Computed values

Formula  Space group  Case  Method  Remark  Result
dissociation of adsorbed CH3N(CH2)CH2 into adsorbed CH2N(CH2)CH2 and H on Pt(111)  -  -  r2SCAN+rVV10//rev-vdW-DF2  the same calculation in rev-vdW-DF2 missed its lab check  reaction barrier measured from the adsorbed reactant 0.69 eV
surface reaction Al(CH3)3F* → Al(CH3)3* + F* on aluminum-terminated D023-ZrAl3(110)  -  -  r2SCAN+rVV10//rev-vdW-DF2  this method puts whole depositions too far uphill  Δ_rE for separately adsorbed species -0.32 eV
reaction Ru(CH2CHCH2)2(cod)* → Ru(cyclo[CCH2CH2CHCHCH2CH2CH])(CH2CHCH2)2* + H* on Ru(0001) precovered with 1.9 CH2CHCH2 per nm²  -  1.59 nm² cell, cod: 1,5-cyclooctadiene  optB88-vdW//rev-vdW-DF2  the same calculation in rev-vdW-DF2 missed its lab check on clean surfaces' barriers; the barrier may be too high, as the path starts above the reactants' lowest state; any barrier to entering the layer is left out  TS energy vs. gas-phase reactant 0.05 eV
dissociation of adsorbed CHCHCHC into adsorbed CCHCHC and H on Rh(100)  -  -  optB88-vdW//rev-vdW-DF2  not checked against measurements  Δ_rE for separately adsorbed species -0.32 eV
Ge-Ge bond oxidation by aqueous H2O2 in wet etching of germanium (modeled as a Ge(OH)F2-GeH3 cluster)  -  3 further explicit waters, etchant at 1 mol/L, a second alternative to the lowest path found, multistep oxidation  ωB97M-V/SMD//B3LYP-D4  this method missed its lab check; ωB97M-V's barriers for Ge and SiGe are far above those from measured etch rates  activation free energy at 25 °C (largest rise from the reactants or any earlier minimum) 122.1 kJ mol⁻¹
zircon (ZrSiO4)  -  oxygen vacancy defect neighboring a lanthanum substitutional on zirconium (Vac_O–La_Zr), charge -2, spin 1/2, about Cs symmetry, nucleus: La with 7 O at 2.33 to 2.60 Å, part of the defect, 3.49 Å from the atom with the most spin  DD-PBE0 on HSE06 geometries  -  integrated spin magnetization in the atom's Voronoi volume 0.100 electrons
MgO  Fm-3m  Pd on Mg's site, net spin 1 μB at charge -1 and 0 μB at charge -2  hybrid DFT (HSE06)  such energies were too low in their lab check  optical ionization energy (vertical) for electron detrapping from charge -2 2.18 eV; vertical luminescence energy for valence-band hole capture, initial defect charge -2 4.36 eV
SiC  P63mc  Nb on Si's site at the C core of the basal 90° Shockley partial, 4H polytype, Burgers vector 1/3⟨1-100⟩, line along ⟨11-20⟩, glide plane (0001), core structure: glide set, with the double-period reconstruction, one defect per 12.3 Å of line  HSE06 on r2SCAN geometries  the same calculation in r2SCAN missed its lab check in Si  binding energy to the dislocation (positive = attractive) for a mid-gap Fermi level, charge state -1 at the core and +1 in the bulk 1.14 eV; segregation energy to the dislocation for charge state +1, sign chosen so that positive means attraction 0.94 eV; segregation energy to the dislocation for charge state -1, sign chosen so that positive means attraction 2.91 eV
H-Ge(111) surface with each top Ge atom singly terminated  -  etch step (*Ge)GeHF2 + HCl(g) → *GeH + GeHClF2(g) (HCl breaking the last Ge-Ge back bond), 1.25 nm² surface cell  HSE06-D3(BJ)//r2SCAN+rVV10  its k-points omit Γ, so the gap may be too wide  position of the slab's lowest empty electronic level after the step and loss of any gaseous product (vacuum level set to zero) -3.05 eV
gaseous As(NMe2)2  -  name: bis(dimethylamido)arsenic  G0W0@ωB97X-D3(BJ)//ωB97X-D3(BJ)  not checked against measurements  ionisation energy of occupied level 1, counted from the highest, degenerate levels grouped 6.6 eV; ionisation energy of occupied level 2, counted from the highest, degenerate levels grouped 7.9 eV; ionisation energy of occupied level 3, counted from the highest, degenerate levels grouped 8.4 eV; ionisation energy of occupied level 4, counted from the highest, degenerate levels grouped 9.2 eV; ionisation energy of occupied level 5, counted from the highest, degenerate levels grouped 9.9 eV; ionisation energy of occupied level 6, counted from the highest, degenerate levels grouped 10.6 eV
RhSi  Pnma  carbon interstitial (C_i), p(CH4) = p(H2) = 1 bar, assuming no compound formation  DFT (r2SCAN)  not checked against measurements  base-10 logarithm of the solid solubility of carbon at 100 °C in atoms per matrix atom -51.4; base-10 logarithm of the solid solubility of carbon at 400 °C in atoms per matrix atom -26.2; base-10 logarithm of the solid solubility of carbon at 800 °C in atoms per matrix atom -14.2
an O vacancy near the interface of SiO2 on relaxed Si0.25Ge0.75(001)  -  3.1 Å into the amorphous SiO2 from interface 1, at a site bonded to 2 Si, Fermi level at the VBM of Si0.25Ge0.75, against O2 molecules  HISS  one site in one model; not checked against measurements  E_f (q = 0) 6.08 eV
β-Si3N4(0001) with respective NH2 and NH surface densities of 6.0 and 6.0 nm⁻²  -  reaction N-H* + Al(iBu)3 → N-Al(iBu)2* + isobutane (first ligand exchange), 1.50 nm² supercell  HSE06-D3(BJ)//r2SCAN+rVV10  r2SCAN+rVV10 missed its lab check on barriers  activation energy E_a measured from the adsorbed state 1.33 eV; E_TS relative to the separated reactants -0.53 eV; transition-state energy relative to the adsorbed products 1.43 eV; overall activation energy (maximum energy increase from any state to any later state, including desorption) 1.33 eV
monoclinic HfO2  -  niobium substitutional on hafnium neighboring a lanthanum substitutional on hafnium (Nb_Hf–La_Hf), charge -1, spin 1/2, about C1 symmetry, nucleus: O with 1 Hf at 2.01 Å, 1 Nb at 2.02 Å and 1 La at 2.39 Å, 2.02 Å from the atom with the most spin  hybrid DFT (HSE06)  -  oxygen-17 hyperfine interaction tensor eigenvalue closest to zero -6.91 MHz; principal component of A(¹⁷O) with the second-largest magnitude 7.65 MHz; ¹⁷O principal hyperfine coupling constant (largest in magnitude) 9.00 MHz; core correction A_1c to the ¹⁷O Fermi-contact hyperfine coupling 2.14 MHz
OH-terminated bixbyite In2O3(111) with a bridging OH density of 3.4 nm⁻²  -  In atom (in C2H6InO; bonded to O and C, and to 2 O of the surface) of the adsorbed product of the step O-InMe2* + H2O2 → O-InMe(OMe)* + H2O (earlier: InMe3 binds at O-H and loses Me as CH4), areal coverage of 0.56 per square nanometer  HSE06 ΔSCF on r2SCAN+rVV10 geometries  its lab check passed, but had no case like this; the product may have lower forms  In 3d5/2 core-level shift with respect to the substrate line 1.00 eV
β-phase Ga2O3 (C2/m) at a doping level of 1.6×10²¹ cm⁻³ (P substituting for 4.17% of the Ga atoms)  -  uncharged dopants in a regular array, each next to 4 oxygen atoms, r2SCAN lattice as before doping, mirror-only site symmetry, SOC ignored  HSE06 on r2SCAN geometries  not checked against measurements; another form is close in energy, and other methods may prefer it  zone-folding-corrected conduction-band group velocity relative to the undoped band's, at the Fermi level that one electron per dopant would give 0.95; unfolded conduction band (CB) weight at the Fermi level for an electron density equal to the dopant density 79 %; P-projected weight of the conduction band at the E_F expected for one electron per dopant 2.6 %; projected weight of the undoped conduction band on the atom to be replaced, at the level one electron per dopant would reach 2.0 %
the reaction Al(CH3CH(CH2)CH3)3* → Al(CH3CH(CH2)CH3)2* + CH3CH(CH2)CH3* on Al/Sc-terminated Al3Sc(111) precovered with 6.9 Br per nm²  -  2.03 nm² cell  r2SCAN+rVV10//rev-vdW-DF2  the same calculation in rev-vdW-DF2 missed its lab check on clean surfaces' barriers  reaction barrier measured from the adsorbed reactant 1.28 eV; TS energy vs. gas-phase reactant 0.46 eV
uncoated rutile-phase GeO2(110)  -  ordered monolayer of the carboxylic acid C9H18O2 (R-COOH → RCOO* + H*, R = octyl, H* on a surface anion), 4.2 molecules/nm², 3 per cell  BEEF-vdW on rev-vdW-DF2 geometries  not checked against measurements; sensitive to the slab's thickness; protons moved, so the layer isn't quite the equation's product  reaction energy per molecule relative to the uncoated surface and gas-phase molecules (negative = favorable) -1.62 eV
polar o-ZrO2 with 6.25% of the cations replaced by Nd and 1.56% of the O sites left vacant as compensation  -  epitaxial constraint: polar phase (111), biaxial strain -2%, orientation of lowest energy for this phase, 1 SQS, Zr30Nd2O63  DFT (r2SCAN)  not checked against measurements  minimum pseudocubic lattice parameter 5.085 angstrom; intermediate pseudocubic lattice constant 5.119 angstrom; pseudocubic long-axis length 5.263 angstrom
aqueous conversion of [Co(C6H4O7)(H2O)3]⁻ (octahedral, singlet, ligand bound by 1 alcohol O and 2 carboxyl O) to [Co(C6H5O7)(OH)(H2O)2]⁻ (octahedral, singlet, ligand bound by 1 alcohol O and 2 carboxyl O, protonated at carboxyl O)  -  balanced by liquid water; ligand, in any protonation state: citrate  LC-ωPBE-D3(BJ)/SMD//B3LYP-D4 with no outer waters  not checked against measurements  standard Gibbs energy change at 25 °C -0.5 kJ mol⁻¹
aqueous-phase scission of the silicon–oxygen bond in SiF3-OSiH3 (a molecular model for SiO2) by the HF2⁻ ion  -  2 extra explicit H2O, [etchant] = 1 M, associative pathway  ωB97M-V/SMD//B3LYP-D4  this method missed its lab check  G_rel of the 4th TS (Si–O bond-breaking step, 25 °C, separated reactants as reference) -26.0 kJ mol⁻¹; free energy of the product complex with respect to the isolated reactants at 25 °C -46.8 kJ mol⁻¹
organosilicate glass (SiCOH) with one methyl group to three Si (modelled as Si30C10O55H30)  -  reaction Si-O + H2S → Si-SH + H-O of one molecule with one Si-O bond, at one 1.62 Å bond picked as typical, with the attacked Si bonded to 4 O, and the leaving O to 2 Si at an angle of 137° to the bond, in the product  r2SCAN+rVV10  the glass is a bond-switching model; the attacked bond doesn't fully break  separation between the Si under attack and the departing O 2.00 angstrom; distance of the molecule's sulfur atom from the attacked silicon atom 2.17 angstrom; r(S_mol···H_transferred) 3.49 angstrom; interatomic distance between the departing O and the migrating H 1.00 angstrom
SiH3 adsorbate on a tetragonal WSi2(112) slab with Si termination and a pre-existing F adlayer of 16.9 atoms nm⁻²  -  surface cell area 1.24 nm²  optB88-vdW//rev-vdW-DF2  the same calculation in rev-vdW-DF2 missed its lab check on clean surfaces; the surface itself rearranges; the layer rearranges into a higher form than its reference, and a lower one may exist; the layer has a lower arrangement that the search missed; may include a further rebuilding of the surface  formation energy ΔE_f with respect to gaseous SiH4 and H2 0.23 eV
amorphous ternary oxide containing indium and zinc in a mole ratio of 2 to 1  -  O atom (bonded to 4 In at 2.19 to 2.29 Å), non-defective cell, melt-quench realization 7  LAK on r2SCAN geometries  such values missed their lab check; a learned potential made the glass  ¹⁷O quadrupolar coupling constant C_Q -1.85 MHz
pristine Pd(111)  -  surface Pd atom (bonded to 9 Pd, and to As of the adsorbate; level with the adsorbate-free surface's top heavy atom; one of 2 alike) beside reacted AsH3 (split into As (on Pd) and 3 × H (on Pd)), areal coverage of 0.95 per square nanometer  RPBE ΔSCF on r2SCAN+rVV10 geometries  its lab check passed, but had no case like this; other products may be lower  Pd 3d5/2 binding energy (referenced to the Fermi level, calibrated to one measured line) 335.75 eV; Pd 3d5/2 core-level shift with respect to the substrate line 0.66 eV
clean (0001)-oriented α-Al2O3 surface  -  C atom (bonded to 2 H and 2 F) of intact adsorbed CH2F2, areal coverage of 0.73 per square nanometer  r2SCAN ΔSCF on r2SCAN+rVV10 geometries  its lab check passed, but had no case like this; less sure, as electrons probably drifted into a level that the hole pulls down  C 1s core-level binding energy (CLBE, from the surface's pre-adsorption vacuum level, aligned to one measured peak) 295.59 eV
H interstitial near where Si3N4 meets the (1-100) face of GaN  -  depth of 3.4 Å in amorphous Si3N4 from interface 2, 1 N neighbor(s) in charge state +1, 1 Si neighbor(s) in charge state -1  TASK  one site in one model; a metastable level in HSE06; the H stays a proton, with its electrons on the stack's own atoms; the same calculation in HSE06 missed its lab check  ε(0/-1) − E_VBM, GaN 2.22 eV
wurtzite GaN  P63mc  niobium substitutional on gallium (Nb_Ga), charge +1, spin 1/2, about C1 symmetry, nucleus: N with 3 Ga at 1.97 to 1.98 Å and 1 Nb at 2.05 Å, 2.05 Å from the atom with the most spin  hybrid DFT (HSE06)  -  ¹⁴N Fermi contact hyperfine constant -3.23 MHz; nitrogen-14 anisotropic hyperfine parameter (A∥ − a)/2 1.80 MHz; ¹⁴N nuclear quadrupole coupling constant -0.97 MHz; quadrupole asymmetry parameter 0.75; integrated spin magnetization in the atom's Voronoi volume 0.043 electrons; site-projected net spin of s character (PAW sphere) -0.001 electrons
Mn substituting for Si at the Σ3 (112)[1-10] symmetric tilt grain boundary in fluorite CoSi2  -  one solute atom per 1.04 nm²  RPBE  not checked against measurements; the fracture surfaces are metastable  Rice-Wang ΔW_sep per solute, most favorable free-surface site on either side of the fracture (< 0 embrittling) -0.65 eV
H_i in the interfacial region of HfSiO4 on Si(001)  -  in a-HfSiO4 at a distance of 0.2 Å from interface 1, where the upper Si(001) surface meets HfSiO4, attached to 1 Si when q = +1 and 1 Si when q = -1  hybrid DFT (HSE06)  one site in one model; a metastable level; its rebonding leaves an atom further out short of a bond; its depth differs with its charge; this method missed its lab check; includes rebonding  ΔQ between the relaxed geometries of charge states 0 and -1 9.9 amu^½ Å
amorphous In-Zn oxide (In:Zn = 1:2)  -  O atom (bonded to 3 In and 1 Zn; 3.21 Å from the defect) at an O vacancy with two H 4.1 and 4.2 Å away (charge 0; as two H on metals; the missing O was bonded to 4 In; the metals nearest to the vacant site are In at 2.3 Å, In at 2.6 Å, In at 2.6 Å, In at 2.8 Å and Zn at 3.0 Å)  LAK on r2SCAN geometries  such values missed their lab check; a learned potential made the glass  ¹⁷O quadrupolar coupling constant C_Q 2.44 MHz
amorphous ternary oxide containing indium and gallium in a mole ratio of 2 to 1  -  O atom (bonded to 1 In and 2 Ga; 2.08 Å from the defect) at an O vacancy (charge +2; the missing O was bonded to 2 In and 1 Ga; nearest metals Ga at 1.9 Å, In at 2.5 Å, In at 2.8 Å, In at 3.2 Å and In at 3.6 Å)  HSE06 on r2SCAN geometries  such values missed their lab check; a learned potential made the glass; includes a lasting rearrangement of the glass  ¹⁷O quadrupolar coupling constant C_Q 5.95 MHz